When a surface Ru atom (bonded to H, 6 Al and 4 Ru; level with the adsorbate-free surface's top heavy atom; one of 2 alike) beside reacted SiH4 (split into SiH2 (on Ru) and 2 × H (on Ru)) on bare RuAl (110) substrate (1.00 nm⁻² coverage) is calculated with r2SCAN+rVV10 (remark: other products may be lower), the bonded Ru–H distance is 1.86 angstrom, the shortest Ru–Al bond length is 2.56 angstrom, the longest Ru–Al bond length is 2.61 angstrom, the lower end of the Ru–Ru bond-length range is 2.94 angstrom and the longest Ru-Ru bond distance is 3.01 angstrom.
When a surface Ru atom (bonded to H and 9 Ru, and to 2 C of the adsorbate; 0.2 Å above the adsorbate-free surface's top heavy atom) beside the adsorbed product of the step Et* → CH2=CH2* + H* (earlier: Et is adsorbed alone) on pristine Ru(0001) (0.99 nm⁻² coverage) is calculated with r2SCAN+rVV10 (remark: the product may have lower forms), the bonded Ru–H distance is 1.87 angstrom, the lower end of the Ru–Ru bond-length range is 2.65 angstrom, the longest Ru-Ru bond distance is 2.80 angstrom and the r(Ru_surf–C_ads) is 2.18 angstrom.